Simulation summary

We ran r2SCAN+rVV10 on (Mg, Si)-codoped w-AlN with Mg on 16.7% and Si on 16.7% of cation sites (relaxed lattice parameters and positions (zero stress), one Al32Mg8Si8N48 SQS, no configurational averaging) and found that its unit-cell volume per cation site is 20.96 Å^3, its axial ratio c/a is 1.599 and its ū (cell-averaged internal parameter) is 0.3819.
When HfO2 in the centrosymmetric orthorhombic Pbcn structure with aluminum and germanium substituting for 12.5% and 6.25% of the cations, respectively, and charge-balancing vacancies at 3.12% of the oxygen positions (relaxed lattice parameters and positions (zero stress), one Hf26Al4Ge2O62 SQS, no configurational averaging) is calculated with r2SCAN+rVV10, the unit-cell volume per cation site is 34.76 Å^3.
When Pca2₁ HfO2 with Zr on 75% of cation sites, the dopants filling neighbouring cation planes one after another along a (Zr24Hf8O64 cell at zero stress, most favorable ferroelectric switching path found without constraints in 32 formula units) is calculated with r2SCAN+rVV10, the transition-state cell volume normalised by the number of cation sites is 33.78 Å^3 and the theoretical electronic band gap (at the transition state) is 4.70 eV.
We ran r2SCAN+rVV10 on (Sr, Ti)-codoped w-GaN with Sr on 8.33% and Ti on 8.33% of cation sites (relaxed lattice parameters and positions (zero stress), one Ga40Sr4Ti4N48 SQS, no configurational averaging) and found that its unit-cell volume per cation site is 23.99 Å^3, its axial ratio c/a is 1.610 and its ū (cell-averaged internal parameter) is 0.3798.
When 6.25 cat.% W-doped tetragonal HfO2 (P42/nmc) with compensating vacancies on 3.12% of cation sites (relaxed lattice parameters and positions (zero stress), one Hf29W2O64 SQS, no configurational averaging) is calculated with r2SCAN+rVV10 (remark: the tetragonal cell is distorted, and is tetragonal only on average), the unit-cell volume per cation site is 33.36 Å^3.
We ran r2SCAN+rVV10 on polar orthorhombic (Pca21) Hf0.25Zr0.75O2 with uncompensated vacancies on 4.69% of the O sites (stress-free, one quasi-random Zr24Hf8O61 cell, uniform polarization reversal through the tetragonal structure) and found that its transition-state cell volume normalised by the number of cation sites is 33.62 Å^3 and its theoretical electronic band gap (at the transition state) is 1.31 eV.
When non-polar orthorhombic Hf0.5Zr0.5O2 (space group Pbcn) doped with 6.25 cat.% Ti (on a (001) polar-phase template at -2% epitaxial strain, in its own energetically favored orientation, one Hf15Zr15Ti2O64 quasirandom configuration) is calculated with r2SCAN+rVV10, the unit-cell volume per cation site is 35.93 Å^3 and the average biaxial film stress σf (compressive negative) is -2.1 GPa.
We ran r2SCAN+rVV10 on wz-AlN with Hf and compensating vacancies on 12.5% and 4.17% of the cation lattice sites, respectively (zero stress, single Al40Hf6N48 SQS, homogeneous polarization switching via the nonpolar h-BN-like phase) and found that its transition-state cell volume normalised by the number of cation sites is 20.62 Å^3, its transition-state c/a ratio is 1.286 and its theoretical electronic band gap (at the transition state) is 2.92 eV.
We ran r2SCAN+rVV10 on In-doped layered hexagonal GaN (33.3% of cation sites, layers held flat) (lattice-matched in plane to wurtzite (0001), biaxially strained by +1%, one SQS supercell (Ga32In16N48)) and found that its unit-cell volume per cation site is 24.66 Å^3, its axial ratio c/a is 1.544 and its average biaxial film stress σf (compressive negative) is -12.0 GPa.
When polar o-Hf0.5Zr0.5O2 with 6.25% of the cations replaced by La and 1.56% of the O sites left vacant as compensation ((111) film with εxx = εyy = 0% in the film plane, one Hf15Zr15La2O63 SQS supercell, homogeneous reversal via space group Pbcm, O atoms traversing the cation planes) is calculated with r2SCAN+rVV10, the transition-state cell volume normalised by the number of cation sites is 33.66 Å^3 and the theoretical electronic band gap (at the transition state) is 4.03 eV.
When Lu-doped layered hexagonal Al0.67Sc0.33N (8.33% of cation sites, layers held flat) (relaxed lattice parameters and positions (zero stress), one Al28Sc16Lu4N48 SQS, no configurational averaging) is calculated with r2SCAN+rVV10, the unit-cell volume per cation site is 22.79 Å^3 and the axial ratio c/a is 1.251.
When antipolar orthorhombic (Pbca) ZrO2 with Si on 6.25% of the cation sites (clamped to the polar phase's (111) plane at +3% biaxial strain, in its own lowest orientation, one quasi-random Zr30Si2O64 cell) is calculated with r2SCAN+rVV10, the unit-cell volume per cation site is 34.59 Å^3 and the average biaxial film stress σf (compressive negative) is 10.3 GPa.